Calculated properties

tetragonal CaCoN [P4_2/mmc] by r2SCAN meta-GGA -> atomic volume 14.9 Å3/atom
ThCr2Si2-type KNi2Se2 by r2SCAN, from the optical spectrum -> Drude plasma frequency 2.51 eV